Simulation summary

| formula | case | method | remark | result |
|---|---|---|---|---|
| amorphous Si3N4 with 4.3 NH2 and 4.3 NH per nm² | reaction N-[C6H12BO2]* + MoO2Cl2 → N-MoOCl2(O[C6H12BO2])* at a full inhibitor layer of pinacolborane (bound by HBpin + H* → BC6H12O2* + H2; 1.7 per nm²), less one molecule per cell,, 1.16 nm² cell, gas at 10 Pa | transition-state theory on HSE06-D3(BJ)//r2SCAN+rVV10 | not checked against measurements; its edge-sharing tetrahedra may be unusually reactive; one patch of a glass that a learned potential made; the slab has a lower form; with estimated vibrations | log10 of the rate constant of the reaction from the adsorbed state in s⁻¹ (400 °C) -5.6 |
| clean Ru(0001) | reaction Ru(dmbd)(CO)3 → Ru(dmbd)(CO)2* + CO* (Ru(dmbd)(CO)3 = tricarbonyl(2,3-dimethylbutadiene)ruthenium) at a full inhibitor layer of ethanol (bound by EtOH → C2H5O* + ½ H2; 5.7 per nm²), less one molecule per cell,, supercell area 1.57 nm², p_gas = 10 Pa | transition-state theory on optB88-vdW//r2SCAN+rVV10 | not checked against measurements; from a constrained structure, not a true saddle; the inhibitors move aside, over an unknown barrier; the rate leaves out the wait in a deeper state, so may be far too fast; the top may be a constrained point on the way into the layer; with estimated vibrations | log10 of the rate constant of the reaction from the adsorbed state in s⁻¹ (250 °C) -4.7 |
| a-Al2O3 with an OH site density of 7.2 sites/nm² | reaction [C5H5N]* + MoO2Cl2 → [C5H5N]·MoO2Cl2 at a full inhibitor layer of pyridine (bound by pyridine → pyridine*; 0.9 per nm²), supercell area 1.11 nm², p_gas = 10 Pa | transition-state theory on optB88-vdW//r2SCAN+rVV10 | not checked against measurements; one patch of a glass that a learned potential made; the slab has a lower form; with estimated vibrations | log10 of the rate constant of the reaction from the adsorbed state in s⁻¹ (400 °C) 0.8 |
| clean Mo(110) | reaction MoO2Cl2 → MoO2Cl2* (between the inhibitors) at a full inhibitor layer of ethanol (bound by EtOH → C2H5O* + ½ H2; 5.9 per nm²), supercell area 1.54 nm², p_gas = 10 Pa | transition-state theory on rev-vdW-DF2//r2SCAN+rVV10 | not checked against measurements; from a constrained structure, not a true saddle; the adsorbed precursor is ionized, so this holds only at about one per cell; the inhibitors move aside, over an unknown barrier; the top may be a constrained point on the way into the layer; with estimated vibrations | log10 of the rate constant of the reaction from the adsorbed state in s⁻¹ (400 °C) 8.8 |
| Cu2O(100) surface bearing 5.6 bridging OH groups per nm², representing the native oxide of copper | reaction O-H* + HfI4 → O-HfI3* + HI, supercell area 1.43 nm², p_gas = 10 Pa | transition-state theory on optB88-vdW//r2SCAN+rVV10 | r2SCAN+rVV10 missed its lab check on sticking probabilities; includes a rearrangement of the surface; with estimated vibrations | log10 of the rate constant of the reaction from the adsorbed state in s⁻¹ (250 °C) 2.3 |
| clean W(110) | reaction [C5H14NSi]* + Hf(NEtMe)4 → NEtMe* + [C5H14NSi]Hf(NEtMe)3* (Hf(NEtMe)4 = tetrakis(ethylmethylamido)hafnium) at a full inhibitor layer of (dimethylamino)trimethylsilane (bound by SiMe3(NMe2) → SiC5H14N* + ½ H2; 2.0 per nm²), supercell area 1.48 nm², p_gas = 10 Pa | transition-state theory on rev-vdW-DF2//r2SCAN+rVV10 | not checked against measurements; from a constrained structure, not a true saddle; its electronic state is in doubt; with estimated vibrations | log10 of the rate constant of the reaction from the adsorbed state in s⁻¹ (250 °C) -14.5 |
| a-SiO2 with an OH site density of 4.1 sites/nm² | reaction Mo(CO)6 → Mo(CO)5* + CO at a full inhibitor layer of CF3COOH (bound by CF3COOH + OH* → C2O2F3* + H2O; 3.4 per nm²), supercell area 1.45 nm², p_gas = 10 Pa | transition-state theory on HSE06-D3(BJ)//r2SCAN+rVV10 | not checked against measurements; an unconfirmed saddle; one patch of a glass that a learned potential made; the slab has a lower form; with estimated vibrations | log10 of the rate constant of the reaction from the adsorbed state in s⁻¹ (250 °C) -4.7 |
| amorphous HfO2 with 6.7 OH per nm² | reaction [C5H7O2]* + HfI4 → I* + [C5H7O2]HfI3* at a full inhibitor layer of acetylacetone (enol) (bound by Hacac + OH* → C5H7O2* + H2O; 3.3 per nm²), less one molecule per cell,, 1.19 nm² cell, gas at 10 Pa | transition-state theory on rev-vdW-DF2//r2SCAN+rVV10 | not checked against measurements; from a constrained structure, not a true saddle; one patch of a glass that a learned potential made; the constraint may raise the top; with estimated vibrations | log10 of the rate constant of the reaction from the adsorbed state in s⁻¹ (250 °C) -5.1 |
| clean TiN(100) | reaction [C6H6N]* + SiH2I2 → I* + [C6H6N]SiH2I* at a full inhibitor layer of aniline (bound by aniline → C6H6N* + ½ H2; 4.5 per nm²), less one molecule per cell,, supercell area 1.78 nm², p_gas = 10 Pa | transition-state theory on rev-vdW-DF2//r2SCAN+rVV10 | not checked against measurements; with estimated vibrations | log10 of the rate constant of the reaction from the adsorbed state in s⁻¹ (400 °C) 3.5 |